Simulation summary

## Mo4RhPt2Ni [Amm2]
DFT-r2SCAN results
lattice constant a: 4.451 Å
lattice constant b: 5.492 Å
lattice constant c: 9.543 Å
density: 13.32 g/cm³
mean distance to the nearest neighbour: 2.712 Å